Formula & Symmetry & Theory & Energy above competing phases [meV/atom] \\
\hline
In4C4PH12ClF12 & Cm, No. 8 & r²SCAN & 37 \\
Ni2Ga2O5 & P21/m, No. 11 & r²SCAN+U & 32 \\